DFT results

| crystal | symmetry | system | method | remark | result |
|---|---|---|---|---|---|
| cadmium(II) telluride | F-43m, no. 216 | in compression along [111], other stresses relaxed | RPBE | past the first instability in r2SCAN | compressive Cauchy stress at a compressive strain of 26% 8.54 GPa; compressive Cauchy stress at a compressive strain of 28% 8.81 GPa; compressive Cauchy stress at a compressive strain of 30% 8.85 GPa |
| ruthenium monosilicide | Pm-3m, no. 221 | in compression along [100], other stresses relaxed | RPBE | past the first instability in r2SCAN | compressive Cauchy stress at a compressive strain of 12% 73.5 GPa; compressive Cauchy stress at a compressive strain of 14% 85.3 GPa; compressive Cauchy stress at a compressive strain of 16% 87.7 GPa; compressive Cauchy stress at a compressive strain of 17% 87.1 GPa; compressive Cauchy stress at a compressive strain of 18% 83.5 GPa |